DFT results

formula & case & theory & remark & final-state energy relative to the isolated neutral site and gas-phase H$_2$O [eV] \\
\hline
regular Ga-O bond near the a-Al$_2$O$_3$/a-In$_3$GaZn$_2$O$_8$ interface & 0.4 Å into the amorphous Al2O3 from interface 1, total charge 0, reaction: Ga-O + H2O → Ga-OH + H-O & HISS & one path at one site in one model; the end is hardly a minimum; the products have a lower arrangement; not checked against measurements & 0.70 \\